Simulation summary

Q: What does revTPSS give for Zr4CoRh in P4/mmm (1/1 superlattice)?
A: The calculated band gap is 0.00 eV.

Q: What does rVV10 give for a two-dimensional (2D) nanosheet of GaAlSeS (two monolayers stacked with a 180° twist, selenium above selenium)?
A: The calculated band gap is 1.57 eV.